DFT-PBEsol run on hexagonal LiMn6In3Sb3 (P-6m2) finished: near-Fermi-level density of states (DOS, window half-width ≈ 0.4 eV) = 0.676 states/eV per atom, spin polarization near E_F = -24.20 %, largest local spin magnetic moment μ_spin = 2.307 μ_B